Task: estimate the HSE06//r2SCAN+rVV10 result for initially unpassivated, dimerized germanium (100) in the buckled p(2×2) structure, after adsorbing 9.4 nitrogen atoms per nm² (surface unit cell of 1.28 nm²) (remark: a rebuilt layer, which a real surface needn't reach; r2SCAN+rVV10 missed its lab check on level shifts).
Answer: vacuum potential energy step change from the unmodified surface, relative to the deep-slab potential -0.11 eV

Q: What does RPBE//r2SCAN+rVV10 give for initially bare Si(111), with adatoms and rest atoms (2×2), after adsorbing 3.9 F per nm² (1.53 nm² cell) (remark: r2SCAN+rVV10 missed its lab check on level shifts)?
A: The vacuum potential energy step change from the unmodified surface, relative to the deep-slab potential is 0.66 eV.

Q: What does RPBE//r2SCAN+rVV10 give for HF-dosed β-Si$_{3}$N$_{4}$(10$\bar{1}$0) with 4.5 nm⁻² NH$_{2}$ and 4.5 nm⁻² NH, at HF coverage 0.8 nm⁻² (surface unit cell of 1.32 nm²)?
A: The vacuum potential energy step change from the unmodified surface, relative to the deep-slab potential is -0.11 eV.

Task: estimate the RPBE//r2SCAN+rVV10 result for α-quartz SiO2(10-10) with 7.6 vicinal silanols per nm², after replacing 0.8 OH per nm² by F (surface unit cell of 1.31 nm²).
Answer: vacuum potential energy step change from the unmodified surface, relative to the deep-slab potential 0.09 eV

Q: What does r2SCAN+rVV10 give for the 4H-SiC(000$\bar{1}$) surface with every top C atom bearing one H, once 1.0 HCl/nm² have been adsorbed (surface unit cell of 0.98 nm²) (remark: a rebuilt layer, which a real surface needn't reach; on the hexagonally stacked one of this polytype's two terraces; this method missed its lab check on level shifts)?
A: The vacuum potential energy step change from the unmodified surface, relative to the deep-slab potential is 0.74 eV.